Computed values

[r2SCAN meta-GGA] HfZrGe₂As₂ in P4mm, neutral hafnium antisite on the zirconium site (HfZr), 24-site supercell, all Δμ = 0 relative to the elemental phases: energy of formation = 0.32 eV
[BLYP] ZrTa2Al4 in I4/mmm, neutral Ta vacancy, 28-atom cell, from the pure elements (remark: doubtful: it includes the strain energy of another functional's geometry): energy of formation = 1.57 eV
[r2SCAN meta-GGA] Mg₂CdZnO₄ in P4/mmm, neutral vacancy on the oxygen sublattice (VO) (next to 1 Cd, 3 Mg and 2 Zn), 32-site supercell, all Δμ = 0 relative to the elemental phases: energy of formation = 4.84 eV
[HSE06 hybrid DFT] Sr₂IrCu₃Ga₄ in P-4m2, neutral interstitial xenon (Xeᵢ), 30-site supercell, all Δμ = 0 relative to the elemental phases (remark: doubtful: it includes the strain energy of another functional's geometry): energy of formation = 5.76 eV
[HSE06 hybrid DFT] HfZr3Ti4N4 in Pm, neutral N vacancy (next to 4 Ti and 2 Zr), 24-atom cell, from the pure elements (remark: doubtful: it includes the strain energy of another functional's geometry): energy of formation = 4.29 eV
[HSE06 hybrid DFT] LaScNiS₃ in P2₁/m, neutral vacancy on the nickel sublattice (VNi), 24-site supercell, all Δμ = 0 relative to the elemental phases (remark: doubtful: it includes the strain energy of another functional's geometry): energy of formation = -0.08 eV
[MS-B86bl] YSeF in P4/nmm, neutral vacancy on the selenium sublattice (VSe), 24-site supercell, all Δμ = 0 relative to the elemental phases (remark: doubtful: it includes the strain energy of another functional's geometry): energy of formation = 3.84 eV
[r2SCAN+D3(BJ)] Cu₂Te in C2/m, neutral tellurium antisite on the copper site (TeCu) (11-fold site), in the copper-rich limit, using a cell of 24 atoms: energy of formation = 2.18 eV
[GGA-PBEsol] Ba₂AgSbO₆ in I4/m, neutral vacancy on the antimony sublattice (VSb), 50-site supercell, all Δμ = 0 relative to the elemental phases: energy of formation = 9.68 eV
[PET-OMat-S (machine-learned potential)] Nb2WAlC2 in P3m1, neutral W vacancy (6-fold site), 48-atom cell, from the pure elements: energy of formation = 2.13 eV
[PBEsol+D3(BJ)] CaAuBi in R-3m, neutral Au-on-Bi antisite, 24-atom cell, from the pure elements (remark: doubtful: it includes the strain energy of another functional's geometry): energy of formation = 1.01 eV
[HSE06 hybrid DFT] ScRh₆As₄ in P-6m2, neutral vacancy on the rhodium sublattice (VRh) (11-fold site), 33-site supercell, all Δμ = 0 relative to the elemental phases (remark: doubtful: it includes the strain energy of another functional's geometry): energy of formation = 1.27 eV
[GGA-PBEsol] Sc₂CS in R-3m, neutral vacancy on the sulfur sublattice (VS), 28-site supercell, all Δμ = 0 relative to the elemental phases: energy of formation = 3.87 eV
[PET-OMat-S (machine-learned potential)] GaAl7N8 in Amm2, neutral Al vacancy (site 1 of 5), 48-atom cell, from the pure elements: energy of formation = 7.51 eV
[DFT-LDA] Ga₂Al₃BAs₆ in Cm, neutral aluminum self-interstitial (Alᵢ), 72-site supercell, all Δμ = 0 relative to the elemental phases (remark: doubtful: it includes the strain energy of another functional's geometry): energy of formation = 1.22 eV
[HSE06 hybrid DFT] Ti₄AlSiC₂ in P-6m2, neutral vacancy on the titanium sublattice (VTi) (site 1 of 2), 32-site supercell, all Δμ = 0 relative to the elemental phases (remark: doubtful: it includes the strain energy of another functional's geometry): energy of formation = 5.47 eV
[PET-OMat-S (machine-learned potential)] ZrPd9Sb2 in P4/mmm, neutral Pd vacancy (site 3 of 4), 24-atom cell, from the pure elements: energy of formation = 0.90 eV
[optB88-vdW] HfSnS2Te2 in P3m1, neutral Te-on-S antisite (next to 3 Hf), 24-atom cell, from the pure elements: energy of formation = 1.34 eV
[HSE06 hybrid DFT] Mg₂CdZnTe₄ in R3m, neutral tellurium antisite on the cadmium site (TeCd), 32-site supercell, all Δμ = 0 relative to the elemental phases: energy of formation = 2.76 eV
[r2SCAN+SOC] TaNbWAl9 in Fmm2, neutral W-on-Al antisite (next to 8 Al, 2 Nb and 2 Ta), 36-atom cell, from the pure elements (remark: doubtful: it includes the strain energy of another functional's geometry): energy of formation = 1.81 eV
[r2SCAN+D3(BJ)-ATM] La₄Cu₄O₄SSe₃ in P4mm, neutral vacancy on the oxygen sublattice (VO), 32-site supercell, all Δμ = 0 relative to the elemental phases: energy of formation = 6.65 eV
[GGA-PBEsol] LaZnF5 in C2/c, neutral Cu interstitial, 28-atom cell, from the pure elements: energy of formation = 3.44 eV
[HSE06 hybrid DFT] SrAlSiN₃ in P2₁, neutral silicon antisite on the aluminum site (SiAl), 48-site supercell, all Δμ = 0 relative to the elemental phases (remark: doubtful: it includes the strain energy of another functional's geometry): energy of formation = 3.22 eV
[SevenNet-0 (machine-learned potential)] Hf₂SnSb₃ in P-4m2, neutral vacancy on the antimony sublattice (VSb) (5-fold site), 24-site supercell, all Δμ = 0 relative to the elemental phases: energy of formation = 2.05 eV